{"formula": "reaction Si(CH3)3(N(CH3)2)* → Si(CH3)2(N(CH3)2)* + CH3* on Mo(110)", "xc": "RPBE//rev-vdW-DF2", "remark": "not checked against measurements", "reaction energy (each species adsorbed separately) [eV]": -1.10}
{"formula": "benzaldehyde adsorbed on TiN(111), with a full layer of NH in the places of the next N", "case": "coverage 1.08 per nm², intact", "xc": "vdW-DF2", "remark": "not checked against measurements; an idealized termination", "adsorption energy (negative if bound) [eV]": -0.61}
{"formula": "MoSi2", "sg": "I4/mmm", "case": "C11b structure, under a constant hydrostatic pressure of 4 GPa, in tension along [001], other stresses relaxed, stress and strain counted from the hydrostatic state", "xc": "r2SCAN", "distance between the Mo-Si neighbours that the load stretches most (at 0% tensile strain) [Å]": 2.606, "distance between the Mo-Si neighbours that the load stretches most (at 1% tensile strain) [Å]": 2.633, "distance between the Mo-Si neighbours that the load stretches most (at 2.5% tensile strain) [Å]": 2.675, "distance between the Mo-Si neighbours that the load stretches most (at 5% tensile strain) [Å]": 2.746, "distance between the Mo-Si neighbours that the load stretches most (at 7.5% tensile strain) [Å]": 2.822, "distance between the Mo-Si neighbours that the load stretches most (at 10% tensile strain) [Å]": 2.899}
{"formula": "Ir(CH2CHCH2)(CO)* dissociation into Ir(CO)* and CH2CHCH2* on the Al/Ir-terminated IrAl(110) surface", "xc": "harmonic transition-state theory on optB88-vdW//rev-vdW-DF2", "remark": "the same calculation in rev-vdW-DF2 missed its lab check on barriers", "log10 of the forward rate constant in s⁻¹ (200 °C)": 0.0, "log10 of the forward rate constant in s⁻¹ (300 °C)": 2.2, "log10 of the forward rate constant in s⁻¹ (400 °C)": 3.7, "log10 of the backward rate constant in s⁻¹ (300 °C, per site at unit coverages)": 5.7}
{"formula": "amorphous oxide with a metal composition of In:Ga:Zn = 2:1:1", "case": "In atom (bonded to 5 O and 1 H; to 5 O without the defect; 2.28 Å from the defect) at an O vacancy holding two H (charge 0; as two H on metals; the missing O was bonded to 3 In and 1 Zn; nearest metals In at 2.0 Å, In at 2.2 Å, In at 2.3 Å, Zn at 3.1 Å and Ga at 3.6 Å)", "xc": "r2SCAN", "remark": "not checked against measurements; a learned potential made the glass; with the core hole its sign may differ", "initial-state In 1s binding-energy shift (relative to its element's mean in the defect-free film) [eV]": 0.25, "initial-state In 1s binding-energy shift (relative to the same atom without the defect) [eV]": 0.37}
{"formula": "amorphous Si3N4 with 4.3 NH2 and 4.3 NH per nm²", "case": "reaction Ru(cymene)(chd) → Ru(cymene)* + chd (Ru(cymene)(chd) = (1,3-cyclohexadiene)(p-cymene)ruthenium), 1.16 nm² cell", "xc": "optB88-vdW//r2SCAN+rVV10", "remark": "not checked against measurements; its edge-sharing tetrahedra may be unusually reactive; one patch of a glass that a learned potential made; the slab has a lower form", "reaction energy (from the separated reactants to the adsorbed products) [eV]": 1.50, "reaction energy (from the separated reactants to the separated products) [eV]": 2.07, "reaction energy (from the separated reactants to the separated products, with the surface annealed) [eV]": 1.25, "desorption energy of the gaseous product [eV]": 0.57}
{"formula": "amorphous In-Ga-Zn oxide (In:Ga:Zn = 2:1:3)", "case": "O atom (bonded to 4 In; 3.81 Å from the defect) at interstitial H (charge +1; as a hydroxyl; nearest metals Zn at 2.3 Å, In at 2.3 Å, Zn at 2.4 Å, Ga at 2.7 Å and Zn at 3.0 Å)", "xc": "r2SCAN", "remark": "not checked against measurements; a learned potential made the glass; without the cell's charged background, about 0.2 eV higher per unit of positive charge; with the core hole its sign may differ", "initial-state O 1s binding-energy shift (relative to its element's mean in the defect-free film) [eV]": 0.28, "initial-state O 1s binding-energy shift (relative to the same atom without the defect) [eV]": 0.11}
{"formula": "polar o-ZrO2 with 6.25% of the cations replaced by Sc and 1.56% of the O sites left vacant as compensation", "case": "clamped to the polar phase's (001) plane at 0% biaxial strain, in its own lowest orientation, one quasi-random Zr30Sc2O63 cell", "xc": "r2SCAN+rVV10", "mean Bader charge of Sc [e]": 2.12, "mean Bader charge of Zr [e]": 2.69, "mean Bader charge of O [e]": -1.35}
{"formula": "the reaction C2H6* → 2 CH3* on Al-terminated RuAl(100)", "xc": "r2SCAN+rVV10//rev-vdW-DF2", "remark": "the same calculation in rev-vdW-DF2 missed its lab check", "activation barrier from the adsorbed reactant [eV]": 2.54, "energy of the transition state relative to the gas-phase reactant [eV]": 2.32}
{"formula": "pair of neutral Ne and Xe atoms in vacuum", "case": "lowest electronic state found, relative to the separate atoms", "xc": "scalar-relativistic PBE0", "remark": "the same calculation in r2SCAN missed its lab check on noble gases' repulsion below 80 eV", "interaction energy (0.2 Å apart) [eV]": 9622.8, "interaction energy (0.25 Å apart) [eV]": 5931.8, "interaction energy (0.3 Å apart) [eV]": 3938.2, "interaction energy (0.35 Å apart) [eV]": 2750.8, "interaction energy (0.4 Å apart) [eV]": 1962.0, "interaction energy (0.45 Å apart) [eV]": 1419.8}
{"formula": "m-phase HfO2(001) on an amorphous SiO2 layer", "case": "O vacancy with added 2 H (charge 0; 0.3 Å into the amorphous SiO2 from the interface; nearest its centre are O at 1.8 Å, H at 2.0 Å and O at 2.2 Å) in a stack", "xc": "PBEsol on HSE06 geometries", "remark": "atoms' shifts narrowly missed their lab check; one small model of the interface; atoms move off their sites", "initial-state Si 2p binding-energy shift caused by the defect (one atom 5.1 Å from the defect's centre) [eV]": -0.01}
{"formula": "the aqueous conversion of [VOCl2(OH)(H2O)]⁻ (distorted trigonal bipyramidal, doublet) to [VOCl2(OH)]⁻ (tetrahedral, doublet)", "case": "balanced by liquid water", "xc": "r2SCAN-D4/SMD//B3LYP-D4 with no outer waters", "remark": "not checked against measurements", "standard Gibbs energy change at 25 °C [kJ/mol]": 16.5}